Computed values

Task: estimate the LDA result for wurtzite InN (P6$_{3}$mc, no. 186).
Answer: lowest zone-center optical phonon frequency (negative if imaginary) 85.28 1/cm

Q: What does GFN1-xTB (tight binding) give for rock-salt TiN (strained +3% in shear between [001] and [110])?
A: The lowest zone-center optical phonon frequency (negative if imaginary) is 285.1 1/cm.

Task: estimate the LDA result for a nanosheet of ordered GeS$_{0.5}$Se$_{0.5}$ (biaxial in-plane strain ε = +4%).
Answer: lowest zone-center optical phonon frequency (negative if imaginary) 72.93 1/cm

Task: estimate the r2SCAN result for ordered ZnS$_{0.75}$Se$_{0.25}$ (Pm, no. 6).
Answer: lowest zone-center optical phonon frequency (negative if imaginary) 59.03 1/cm, average high-frequency dielectric constant 5.616 and zero-frequency electronic refractive index (directional average) 2.370